DFT results

* Cs2CuCl [Cmcm]: DFT (PBEsol) lowest zone-center optical phonon frequency (negative if imaginary) 14.57 1/cm
* Mg3BN3 (magnesium boron nitride) [P63/m]: r2SCAN meta-GGA lowest zone-center optical phonon frequency (negative if imaginary) 234.5 1/cm, direction-averaged optical dielectric constant 4.761, direction-averaged n(0) 2.182, extraordinary minus ordinary refractive index -0.241
* Ag3As11 [Cm]: DFT (PBEsol) lowest zone-center optical phonon frequency (negative if imaginary) 38.78 1/cm
* NbTaSi2C4 [P3m1]: PET-OMat-S (machine-learned potential) lowest zone-center optical phonon frequency (negative if imaginary) 60.35 1/cm
* Pt5Ag3 [Amm2], on the lattice of Ag3Au5: DFT (PBEsol) lowest zone-center optical phonon frequency (negative if imaginary) 40.34 1/cm
* Pd5Ge [C2/m]: DFT (PBEsol) lowest zone-center optical phonon frequency (negative if imaginary) 82.78 1/cm
* TiAs (titanium arsenide) [P-6m2], -1% biaxial strain in the (0001) plane: MACE-MPA-0 (machine-learned potential) lowest zone-center optical phonon frequency (negative if imaginary) 200.9 1/cm
* Cs2SeI4 [I4/mmm], on the lattice of Cs2TeI4: DFT (PBEsol) lowest zone-center optical phonon frequency (negative if imaginary) 15.46 1/cm